Computed values

Formula, Symmetry, Method, Result, measured
niobium tetraiodide, "Cmc21, No. 36", r²SCAN+rVV10, crystal density 5.47 g/cm^3; E_hull (compound itself excluded from the hull) 6 meV/atom; energy of cohesion 3.09 eV atom⁻¹, density = 5.6 g/cm³
La2CN3Cl, "Cmmm, No. 65", DFT-r2SCAN, net magnetic moment μ 0.00 μB/atom, -
InCs5Te4, "I-4, No. 82", r²SCAN+rVV10, crystal density 4.00 g/cm^3; E_hull (compound itself excluded from the hull) 48 meV/atom; energy of cohesion 2.77 eV atom⁻¹, -
PH3S, "R3m, No. 160", r²SCAN+D4, E_f -0.10 eV atom⁻¹, -
Pt2IrNi4Nb3, "C2/m, No. 12", DFT-r2SCAN, bulk modulus 243 GPa, -
Cs3OI, "P63/mmc, No. 194", DFT-HSE06, calculated direct band gap 2.94 eV, -
CuTeSeBr, "P21/c, No. 14", DFT-HSE06, calculated direct band gap 1.90 eV; calculated fundamental gap including spin–orbit effects 1.77 eV, -
FeCsF3, "P4/mmm, No. 123", DFT-r2SCAN, net magnetic moment μ 0.00 μB/atom, "FeCsF3 (6H hexagonal perovskite, P63/mmc): saturation moment per atom = 0.262 μB (4.2 K)"